Compound  Symmetry  Case  Functional  Remark  Result
CdGa4Sb4Se  R3m  -0.8% biaxial strain in the (0001) plane  r2SCAN meta-GGA  -  strain energy E_s 1.522 meV per atom; direction-averaged in-plane stress σ_ip (positive for tension) -0.966 GPa
strontium iron selenide SrFe2Se4  I4/m  +2.4% biaxial strain in the (001) plane  SevenNet-0 (machine-learned potential)  -  strain energy E_s 3.907 meV per atom; direction-averaged in-plane stress σ_ip (positive for tension) 1.011 GPa
LaCuPb intermetallic  P63mc  +1.5% biaxial strain in the (10-10) plane, other dimensions held  PET-OMAD-S (machine-learned potential)  -  strain energy E_s 4.502 meV per atom; direction-averaged in-plane stress σ_ip (positive for tension) 1.904 GPa
indium gallium sulfide In2GaS  Cmcm  -3% biaxial strain in the (010) plane  DFT (PBEsol)  doubtful  strain energy E_s 9.873 meV per atom
potassium tin arsenide K2SnAs2  Ibam  -1.6% uniaxial strain along [010]  CHGNet 0.3.0+D3(BJ) (machine-learned potential)  -  strain energy E_s 0.414 meV per atom; uniaxial stress (+ tensile, − compressive) -0.257 GPa
Hg6ZnCd5Se4Te8  Fmm2  +3.6% shear strain between [100] and [010]  PET-OMAD-S+D3(BJ) (machine-learned potential)  -  strain energy E_s 0.856 meV per atom; τ_shear 0.251 GPa
LaAsO4  I41/amd  -1% biaxial strain in the (001) plane  MACE-MPA-0+D3(BJ) (machine-learned potential)  -  strain energy E_s 1.789 meV per atom; direction-averaged in-plane stress σ_ip (positive for tension) -1.931 GPa
D1a WNi4  -  +3% biaxial strain in the (110) plane  PET-OMAD-S (machine-learned potential)  -  strain energy E_s 20.61 meV per atom; direction-averaged in-plane stress σ_ip (positive for tension) 9.440 GPa